Simulation summary

Rb2TiF5 (rubidium titanium fluoride) (Immm), (010)-oriented surface, slab thickness = 6.3 Å by DFT-r2SCAN => surface energy 0.47 J m⁻²